DFT results

Q: What does DD-r2SCANH give for LiYSTe (P3m1)?
A: The calculated bandgap energy is 3.1 eV.

Experiment gives Ta2H (phase not stated) a formation enthalpy of -32.6 kJ/mol (single crystal, 298 K).
Task: estimate the PET-OMAD-S (machine-learned potential) result for β-ditantalum hydride.
Answer: ΔE$_{f}$ -0.2 eV atom⁻¹